DFT results

Formula & Space group & System & Method & Remark & Result \\
\hline
hydroxylated m-ZrO2(-111) slab with 4.5 bridge-bonded OH per nm² of surface & - & surface Zr atom (bonded to 6 O, and to O of the adsorbate; 1.6 Å below the adsorbate-free surface's top heavy atom; one of 2 alike) beside intact adsorbed Si(OEt)4, surface concentration Γ = 0.75 nm⁻² & r2SCAN on r2SCAN+rVV10 geometries & a bond of the surface opens & Bader effective charge of zirconium in the ground state 2.66 e; Bader charge on Zr in the core-hole state, including the charge of the hole 2.72 e; max–min spread in initial-state Zr 3d5/2 chemical shifts among like atoms 0.24 eV \\
monoclinic HfO2 & P21/c & Zr on Hf's site next to a vacancy of O, charge -2, on the O site with 4 Hf at 2.14 to 2.25 Å, atom: Zr with 6 O at 2.11 to 2.30 Å, part of the defect & r2SCAN & the ground state's spin is unsure; the vacancy's electrons may be shared out unevenly & ground-state partial charge on zirconium from Bader analysis 1.78 e \\